Simulation summary

Within DFT (LDA), NiSnBi (R-3m) is found to have a density of states within about 0.2 eV of the Fermi level of 0.374 states/eV per atom.

The (100) facet of Ag1 As2 Pd1 Sr1 (P4/nmm) (4.4 Å thick layer) was studied in vdW-DF, where its density of states within about 0.2 eV of the Fermi level equals 0.436 states/eV per atom.

Within HSEsol, the (001) facet of Rh3 W1 (Pmmn) (9.5 Å thick layer) is found to have a density of states within about 0.2 eV of the Fermi level of 0.657 states/eV per atom.

The (101) facet of Ir1 Ti2 V2 (I4/mmm) (11.9 Å thick layer) was studied in BLYP, where its density of states within about 0.2 eV of the Fermi level equals 1.001 states/eV per atom.

Within DFT-PBEsol, the (001) facet of Al4 Co1 Cu2 (C2/m) (8.0 Å thick layer) is found to have a density of states within about 0.2 eV of the Fermi level of 0.516 states/eV per atom.

The (100) facet of Ag8 In3 (C2/m) (13.5 Å thick layer) was studied in r2SCAN+D3(BJ)-ATM+SOC, where its density of states within about 0.2 eV of the Fermi level equals 0.322 states/eV per atom.

Within DFT (r2SCAN), a slab cut parallel to the (001) plane of Al2 Ca1 Ga1 (film thickness ~11 Å, plane indexed on the ordered lattice, Mg replacing the outermost Al atoms) (remark: doubtful) is found to have a density of states within about 0.2 eV of the Fermi level of 0.308 states/eV per atom.

The (010) facet of Nb1 Ni1 Rh1 (Amm2) (5.4 Å thick layer) was studied in hybrid DFT (HSE06), where its density of states within about 0.2 eV of the Fermi level equals 0.663 states/eV per atom.

A (110) film of Zr3NbPd2 (about 10 Å thick ({110} on the underlying cubic axes), with Pt for the outermost Pd) was studied in MS-B86bl, where its density of states within about 0.2 eV of the Fermi level equals 1.147 states/eV per atom.

A (110) film of NbPt4Pd2 (about 11 Å thick (on the ordered crystal's own axes), with Ni for the outermost Pd) was studied in hybrid DFT (HSE06), where its density of states within about 0.2 eV of the Fermi level equals 0.481 states/eV per atom.

The (110) facet of Mo3 Ta5 (P4/mmm) (4.5 Å thick layer) was studied in hybrid DFT (HSE06), where its density of states within about 0.2 eV of the Fermi level equals 0.759 states/eV per atom.

The (100) facet of Co2 Ga2 Sr1 (P4/nmm) (4.2 Å thick layer) was studied in optB88-vdW, where its density of states within about 0.2 eV of the Fermi level equals 0.812 states/eV per atom, its spin polarisation near the Fermi level equals -12.23 % and its largest spin moment on one atom equals 1.239 μB.

The (11-20) facet of C2 Nb4 S1 Sn1 (P-6m2) (6.5 Å thick layer) was studied in HISS (remark: doubtful), where its density of states within about 0.2 eV of the Fermi level equals 0.399 states/eV per atom.

Within DFT (LDA), the (11-20) facet of Ag1 Al6 Cu2 Ni1 (P3m1) (6.2 Å thick layer) (remark: doubtful) is found to have a density of states within about 0.2 eV of the Fermi level of 0.362 states/eV per atom.

Within DFT-PBEsol, Mo1 Ta1 W2 (F-43m) is found to have a density of states within about 0.2 eV of the Fermi level of 0.413 states/eV per atom, a mean Fermi velocity of 7.889 10⁵ m/s, a shear modulus (Hill average) of 127.8 GPa, a Young's modulus (Hill average) of 333.6 GPa, an elastic constant C11 of 489.8 GPa and an elastic constant C12 of 182.6 GPa.

Al4 Ir2 La1 Pd1 (R-3m) was studied in r2SCAN-L, where its density of states within about 0.2 eV of the Fermi level equals 0.408 states/eV per atom.

The (010) surface of CrCo5 (Amm2) (6.1 Å film) was studied in DFT (r2SCAN) (remark: doubtful), where its density of states within about 0.2 eV of the Fermi level equals 0.870 states/eV per atom, its spin polarisation near the Fermi level equals -44.26 % and its largest spin moment on one atom equals 2.421 μB.

Within hybrid DFT (HSE06), Y4CTe2 (C2/m) (remark: doubtful: the average over energy may be far from the value at the Fermi level itself, and can even change the other way) is found to have a density of states within about 0.2 eV of the Fermi level of 0.358 states/eV per atom.

The (111) facet of B1 Ni6 Y2 (Fm-3m) (17.8 Å thick layer) was studied in WC (remark: doubtful: the average over energy may be far from the value at the Fermi level itself, and can even change the other way), where its density of states within about 0.2 eV of the Fermi level equals 0.548 states/eV per atom.

The (11-20) facet of Ag1 Al3 Ni2 (P3m1) (5.6 Å thick layer) was studied in GAM (remark: doubtful), where its density of states within about 0.2 eV of the Fermi level equals 0.709 states/eV per atom.

Within DFT (r2SCAN), the (001) facet of C3 Ta2 V2 (C2/m) (10.0 Å thick layer) is found to have a density of states within about 0.2 eV of the Fermi level of 0.490 states/eV per atom.

The (110) facet of Co1 Mn4 Ti5 (P4/mmm) (8.3 Å thick layer) was studied in BLYP (remark: doubtful), where its density of states within about 0.2 eV of the Fermi level equals 1.199 states/eV per atom, its spin polarisation near the Fermi level equals -46.78 % and its largest spin moment on one atom equals 2.402 μB.

Within DFT (LDA), the (110) facet of P1 Pt1 Ru1 (F-43m) (3.9 Å thick layer) is found to have a density of states within about 0.2 eV of the Fermi level of 1.351 states/eV per atom.

Within r2SCAN+rVV10, the (110) facet of Co1 In1 Rh1 Sc1 (F-43m) (4.4 Å thick layer) is found to have a density of states within about 0.2 eV of the Fermi level of 0.841 states/eV per atom.